DFT results

Crystal & Functional & Remark & Result \\
\hline
orthorhombic As$_{2}$SO$_{6}$(001) with a hexagonal Hf(10-11) overlayer & r2SCAN+rVV10 & this method failed a lab check: work of separation & work of separation 4.19 J/m² \\
tetragonal ZnSiAs$_{2}$(110) with a cubic LaH$_{2}$(110) overlayer & r2SCAN+rVV10 & this method failed a lab check: work of separation & work of separation 1.76 J/m² \\
film of TiAl$_{3}$ on Ga$_{2}$AsP(001) & r2SCAN with HSE06 band edges & this method failed its lab check & electron barrier 0.55 eV; hole barrier 1.26 eV \\
cubic ZnS(110) with a cubic Ir(110) overlayer & r2SCAN+rVV10 & this method failed a lab check: work of separation & work of separation 2.63 J/m² \\